DFT results

1. Pb3PO4F3 (space group P1): PBEsol average volume per atom 18.5 Å³ per atom